Within HSE06, a substitutional Sn impurity at the Hf site (4-fold site) in Hf3Ge2 (P4/mbm) (1 in 18) (remark: doubtful: it includes the strain energy of another functional's geometry) is found to have a substitution energy E_sub of 2.00 eV. A substitutional Ti impurity at the Pt site (next to 2 Cu and 10 Pt) in Pt7Cu (Fm-3m) (1 in 28) was studied in optB88-vdW (remark: doubtful: it includes the strain energy of another functional's geometry), where its substitution energy E_sub equals -3.39 eV. A substitutional Pt impurity at the Pd site (site 2 of 5) in Pd12AuSn3 (P4/mmm) (1 in 24) was studied in r2SCAN+D3(BJ)+SOC (remark: doubtful: it includes the strain energy of another functional's geometry), where its substitution energy E_sub equals 0.16 eV. A substitutional Sb impurity at the Si site in LaCu2GeSi (I4mm) (1 in 5) was studied in HSE06, where its substitution energy E_sub equals -0.19 eV. S substituting for O in La3ScO (R-3m) (1 in 7) was studied in r2SCAN, where its substitution energy E_sub equals 2.41 eV. A substitutional Ge impurity at the Al site (site 1 of 2) in ordered In0.75Al0.25As (Pm) (1 in 4) was studied in TM (remark: doubtful: it includes the strain energy of another functional's geometry), where its substitution energy E_sub equals 1.18 eV. Within HSE06+D3(BJ), a substitutional Ta impurity at the Ti site (next to 3 S and 3 Se) in Ti2Pt3S5Se5 (P1) (1 in 4) (remark: doubtful: it includes the strain energy of another functional's geometry) is found to have a substitution energy E_sub of 1.28 eV. Within PBEsol, a substitutional Cl impurity at the O site in ZrTi2PdO (I4/mcm) (1 in 6) is found to have a substitution energy E_sub of 5.40 eV.